Computed values

rhombohedral Li4Sn3O8 in R-3m was studied in r2SCAN meta-GGA, where its first-step weight loss due to O2 release equals 6.3 %.

Within r2SCAN meta-GGA, alpha-Sn2P2O7 in P21/c is found to have a first-step weight loss due to O2 release of 27.2 %.